First-principles data

Ni<sub>3</sub>W<sub>3</sub>BP<sub>2</sub> (space group P-6); r2SCAN meta-GGA; ΔH<sub>f</sub>: -0.35 eV atom⁻¹